DFT results

[transition-state theory on optB88-vdW//r²SCAN+rVV10] clean tungsten (110) surface, reaction [C2H3O2]* + Mo(C6H6)2 → [C2H3O2]Mo(C6H6)* + C6H6 at a full inhibitor layer of acetic acid (bound by AcOH → C2H3O2* + ½ H2; 7.4 per nm²), less one molecule per cell,, 1.48 nm² supercell, gas pressure 10 Pa (remark: not checked against measurements; a lower path may exist; a structure isn't fully relaxed; from a constrained structure, not a true saddle; the top may be a constrained point on the way into the layer; the true top may be higher; with estimated vibrations): log10 of the reactive sticking probability at 250 °C = -28.3
[B3LYP-D4/C-PCM] first transition state in the aqueous oxidation of the Si-Si bond of Si(OH)-Si under the dimer of a nine-atom cage cut from Si(100) and capped with H (a cluster model of silicon) by peracetic acid, 3 further explicit waters, etchant at 1 mol/L, multistep oxidation; at this point: Si-O forms and 2 H transfers: Si-Si bond distance (bond to the leaving group) = 2.390 angstrom, modulus of the imaginary frequency ωi = 487 cm-1, forming Si–O bond distance = 1.953 angstrom, angle of the bond being formed to the leaving-group bond = 81 degrees